Computed values

Task: estimate the rev-vdW-DF2 result for Te substituting for Nb in 2H-NbSe2 (space group P63/mmc) (1 in 8).
Answer: mean density of states in a window of roughly ±0.4 eV centred on E_F 0.616 states/eV per atom

Q: What does GGA-PBEsol give for In substituting for Ga (12-fold site) in Ca3Zn2Ga9 (space group C2/m) (1 in 18)?
A: The mean density of states in a window of roughly ±0.4 eV centred on E_F is 0.332 states/eV per atom.